First-principles data

PBE+D3(BJ) predicts that ordered W$_{0.5}$Mo$_{0.5}$SeTe in #156 (+6.75% shear deformation between [11$\bar{2}$0] and [0001]) has a calculated direct gap E$_g$,dir of 1.187 eV.
SevenNet-l3i5 (machine-learned potential) predicts that Y$_4$PN$_3$ in #221 has an average volume per atom of 17.0 Å³ per atom.
r2SCAN+D3(BJ)-ATM gives ordered Zr$_{0.5}$Ti$_{0.5}$S$_2$ in #164 a K$_0$ of 38 GPa.
MACE-MPA-0 (machine-learned potential) predicts that Ba2ZnSO6 in Fm-3m (remark: without LO-TO splitting) has a maximum zone-center phonon frequency (no LO-TO splitting) of 582 1/cm.
GGA-PBEsol predicts that AgCu2Al3O6 in C2/m (-0.5% biaxial strain in the (001) plane) has a CBM effective mass of 0.62 m_0.
PBE+D3(BJ) predicts that ordered MoS$_{1.75}$Se$_{0.25}$ in #156 ((0001) in-plane biaxial strain of -0.5%) has a calculated direct gap E$_g$,dir of 1.292 eV.
GGA-PBEsol predicts that ordered Zr$_{0.5}$Hf$_{0.25}$Ti$_{0.25}$O$_2$ in #71 ((001) in-plane biaxial strain of +0.8%) (remark: doubtful) has a CBM effective mass of 1.24 m_0.
vdW-DF-C09 predicts that SiTe2 in P-3m1 (remark: without LO-TO splitting) has a maximum zone-center phonon frequency (no LO-TO splitting) of 301 1/cm.
SevenNet-l3i5 (machine-learned potential) gives ordered FeSe$_{0.75}$Te$_{0.25}$ in #25 an average volume per atom of 16.3 Å³ per atom.
LDA predicts that ordered Al$_{0.75}$In$_{0.25}$N in #221 (uniaxial strain ε = -1% along [110]) has a CBM effective mass of 0.36 m_0.
GGA-PBE gives ordered Ba$_{0.5}$Sr$_{0.5}$Zr$_{0.5}$Ti$_{0.5}$O$_3$ in #25 (uniaxial strain ε = -0.75% along [001]) a strain energy of 0.426 meV per atom and a σ (uniaxial, tension positive) of -1.099 GPa.
GGA-PBE predicts that SnSi$_5$ in #44 has an average volume per atom of 23.0 Å³ per atom.